Calculated properties

| compound | symmetry | functional | cell volume per atom [A^3/atom] |
|---|---|---|---|
| GaInSe2 | #160 | r2SCAN+D3(BJ) | 26.9 |